First-principles data

| Compound | System | Functional | Remark | Mean Bader charge of the Si bonded to it (before the kick) [e] |
|---|---|---|---|---|
| initially bare Si(100), with buckled dimers (p(2×2)), then modified (added F: 6.8 per nm²) | recoil ejection of F from the surface, kick along the outward normal to the F atom, which has 1 F-Si bond to the surface and is outermost, 1.18 nm² cell at 0 K | r2SCAN | Bader's method divides the host's own bonds unreliably | 0.82 |